Calculated properties

r²SCAN+rVV10//rev-vdW-DF2 gives the dissociation of adsorbed CH3CH2I into adsorbed CH2CH2I and H on Ru(0001) with 1.9 preadsorbed Cp ligands per nm² (slab area 1.59 × 10⁻¹⁴ cm² per cell) (remark: the same calculation in rev-vdW-DF2 missed its lab check on clean surfaces' barriers; the saddle is mainly another motion than the bond's breaking; a reactant or product has no intact minimum; the clean surface's cell may differ in width; the clean surface's value is doubtful; further bonds break past the saddle) an energy of the transition state less that on the clean surface, both relative to the gas of 0.22 eV.